[r2SCAN meta-GGA] orthorhombic BaCu4Al in Cmmm, No. 65: formation enthalpy = -0.04 eV/atom
[r2SCAN meta-GGA] orthorhombic La6Ni10Br in Cmmm, No. 65: calculated electronic band gap = 0.00 eV